Simulation summary

When In2GaN3 [Cm] is calculated with RPBE, the average volume per atom is 15 A^3/atom.

When CuGaSTe [I212121] (-1.6% biaxial strain in the (010) plane) is calculated with PBE+D3(BJ), the average volume per atom is 22 A^3/atom.